Computed values

We ran r2SCAN meta-GGA on an In atom (bonded to 5 O and 1 H; to 6 O without the defect; 2.02 Å from the defect) at an O vacancy holding one H (charge +1; as H on metal; the missing O was bonded to 1 In, 1 Ga and 1 Zn; nearest metals Ga at 1.8 Å, In at 2.1 Å, Zn at 2.3 Å, Ga at 3.1 Å and In at 3.7 Å) in a-InGaZnO (In:Ga:Zn = 3:2:1) (remark: not checked against measurements; a learned potential made the glass; without the cell's charged background, about 0.2 eV higher per unit of positive charge; with the core hole its sign may differ) and found that its initial-state contribution to the In 1s binding energy shift from the average over In atoms in the defect-free film is 0.84 eV and its change in the atom's initial-state In 1s binding energy on introducing the defect is 0.58 eV. We ran ωB97M-V/SMD//B3LYP-D4 on the hydrolysis of the Ge-H bond of Ge(GeH3)3-H (a cluster model of germanium) by water assisted by NH3 in aqueous solution (reactants plus 3 explicit H2O, etchant conc. 1 M, direct non-adduct route) (remark: this method missed its lab check) and found that its ΔG(separated reactants → reactant complex) at 25 °C is 25.1 kJ/mol, its Gibbs energy of the activated complex minus that of the isolated reactants at 25 °C (Ge–O formation and Ge–H rupture with transfer of hydrogen) is 150.2 kJ/mol and its Gibbs free energy of the product complex relative to the separated reactants at 25 °C is 29.5 kJ/mol. When a Mn atom (in C7H9Mn; bonded to 5 C, and to 2 O of the surface) of the adsorbed product of the step O-H* + Mn(EtCp)2 → O-Mn(EtCp)* + EtCpH on α-cristobalite SiO2(101) with 4.9 single silanols per nm² (coverage 0.61 per nm²) is calculated with r2SCAN ΔSCF on r2SCAN+rVV10 geometries (remark: its lab check passed, but had no case like this; its calibration, in a metal, may not carry over; the product may have lower forms; less sure, as electrons probably drifted into a level that the hole pulls down; about the mean of a spin-split line; less sure for a transition metal in a compound), the Mn 2p3/2 core-level binding energy (CLBE, from the surface's pre-adsorption vacuum level, aligned to one measured peak) is 646.08 eV. We ran r2SCAN meta-GGA on one Cl atom captured by the B monovacancy in zirconium diboride (P6/mmm) (remark: not checked against measurements) and found that its log10 of the vacancy-to-host-atom ratio at which half of the chlorine is trapped at 100 °C is -87.1, its log10 of the vacancy-to-host-atom ratio at which half of the chlorine is trapped at 400 °C is -48.6 and its log10 of the vacancy-to-host-atom ratio at which half of the chlorine is trapped at 800 °C is -30.8. When Mn on Al's site in α-Al2O3 (R-3c) (charge 0, spin 2, about C1 symmetry, nucleus: O with 3 Al at 1.83 to 1.97 Å and 1 Mn at 2.07 Å, 2.07 Å from the atom with the most spin) is calculated with HSE06 hybrid DFT, the ¹⁷O A-tensor eigenvalue of smallest magnitude is -7.73 MHz, the ¹⁷O principal hyperfine coupling constant (middle by magnitude) is -7.94 MHz, the oxygen-17 hyperfine interaction tensor eigenvalue farthest from zero is -12.8 MHz and the core correction A1c to the ¹⁷O Fermi-contact hyperfine coupling is 1.18 MHz. We ran r2SCAN on r2SCAN+rVV10 geometries on a substrate-free HfO2 film 4 cation layers thick, cut parallel to the (100) plane of the non-polar Pbcn crystal (indexed with a = 4.9 Å, b = 5.7 Å, c = 5.2 Å, no adsorbates) (remark: not checked against measurements; it may have no barrier to the lower form; only metastable) and found that its surface energy γ (mean of both faces) is 2.11 J/m2, its relative energy with the bulk monoclinic (P21/c) phase set to zero is 1072.2 meV per cation and its magnitude of the vacuum-level offset between the two faces is 0.00 eV. When Au at a substitutional site complexed with Sn at a substitutional site in silicon (ground-state configuration in each charge state) is calculated with r2SCAN meta-GGA (remark: the spin is unsure), the lowest principal value of the defect elastic dipole, q = +1, Fermi energy at the valence-band maximum (expansion positive) is 2.4 eV, the intermediate principal double-force moment of the defect (elastic dipole, positive = expansive), charge +1, Fermi level at the top of the valence band is 4.0 eV and the most positive principal value of the elastic dipole tensor for charge state +1, Fermi level pinned at the VBM (positive for an expansive defect) is 18.6 eV. We ran r2SCAN meta-GGA on an O atom (bonded to 1 In and 2 Ga; to 2 In and 2 Ga without the defect; 2.33 Å from the defect) at an O vacancy holding one H (charge -1; as H on metal; the missing O was bonded to 2 In and 2 Ga; nearest metals Ga at 1.8 Å, In at 2.4 Å, Ga at 2.5 Å, In at 3.1 Å and In at 3.3 Å) in amorphous In-Ga-Zn oxide (In:Ga:Zn = 2:3:1) (remark: not checked against measurements; a learned potential made the glass; it may ionize in a larger cell; metals trap two of the electrons, and in HSE06 such forms are almost never as stable as charge +1; without the cell's charged background, about 0.2 eV higher per unit of positive charge; with the core hole its sign may differ) and found that its initial-state contribution to the O 1s binding energy shift from the average over O atoms in the defect-free film is 0.50 eV and its change in the atom's initial-state O 1s binding energy on introducing the defect is 0.04 eV. We ran HSE06 on r2SCAN geometries on an O atom (neighbours Zn at 1.95 Å (which has 4 O), Zn at 1.95 Å (4 O), Zn at 1.99 Å (3 O), Zn at 2.06 Å (4 O); 2.98 Å from the defect) at an O vacancy (charge 0; the missing O was bonded to 1 Ga and 2 Zn; nearest metals Zn at 1.3 Å, Ga at 1.6 Å, Zn at 1.7 Å, Zn at 3.4 Å and Ga at 3.5 Å) in amorphous oxide of Ga and Zn in the atomic ratio 1:2 (remark: such values missed their lab check; a learned potential made the glass) and found that its ¹⁷O quadrupole coupling constant (C_Q) is 3.70 MHz and its asymmetry parameter η of the electric field gradient tensor is 0.66. We ran optB88-vdW//rev-vdW-DF2 on CH3CH2I(ads) → C2H5(ads) + I(ads) on Mo(110) at a PhEt precoverage of 1.7 nm⁻² (1.75 nm² cell, PhEt: ethylbenzene) (remark: not checked against measurements; the search may have missed a lower arrangement of the layer) and found that its reaction energy with each species adsorbed separately is -1.95 eV. We ran r2SCAN with semicore states on an O atom (bonded to 1 In and 2 Zn at 1.92 to 2.15 Å) in amorphous In-Zn oxide (In:Zn = 1:2) (defect-free, quenched sample 7) (remark: such values missed their lab check; a learned potential made the glass) and found that its ¹⁷O quadrupole coupling constant (C_Q) is 4.47 MHz. When Ge on Ga's site next to Ti on Ga's site in β-Ga2O3 (C2/m) (charge +1, spin 1/2, on the Ga site with 4 O at a mean 1.84 Å and the Ga site with 6 O at a mean 2.00 Å, about C1 symmetry, nucleus: Ti with 6 O at 1.96 to 2.13 Å, part of the defect and with the most spin) is calculated with DD-PBE0 on HSE06 geometries (remark: transition-metal guests' couplings missed their lab check; the orbital term is left out, and may be large), the dipolar hyperfine constant T for ⁴⁷Ti (A∥ = a_iso + 2T) is 17.7 MHz.